Simulation summary

GGA-PBE predicts that antifluorite disodium telluride has an incompressibility of 19 GPa.
r2SCAN meta-GGA predicts that inverse Heusler Fe2NiSi has an incompressibility of 211 GPa.
r2SCAN meta-GGA gives TiBe in #221 an incompressibility of 130 GPa.
r2SCAN meta-GGA gives W2Ni3As in #194 an incompressibility of 276 GPa.
r2SCAN meta-GGA predicts that PdPt3S4 in P42/m has an incompressibility of 155 GPa.
GGA-PBE predicts that CaRu4B4 in #86 has an incompressibility of 214 GPa.
r2SCAN meta-GGA gives SrZnGa in #194 an incompressibility of 40 GPa.
r2SCAN meta-GGA predicts that Pd2ZrGa in Fm-3m has an incompressibility of 160 GPa.
r²SCAN+rVV10 gives CsRbSe in P4/nmm an incompressibility of 15 GPa.
GGA-PBE gives titanium monoboride in #62 an incompressibility of 207 GPa.
r2SCAN meta-GGA gives Cs2HgGeF6 in #225 an incompressibility of 21 GPa.
r²SCAN+rVV10 predicts that RbNaO in #129 has an incompressibility of 43 GPa.